With PBEsol, we obtain for Sc4SbTeSeS in P2/m a bulk modulus of 83 GPa.